DFT results

- Ag3AuNb in Cm, monoclinic: PBEsol+DMFT largest lasting moment of a d shell in the paramagnet 0.720 μB, largest instantaneous moment of a d shell 1.960 μB, mass enhancement of the quasiparticles 1.407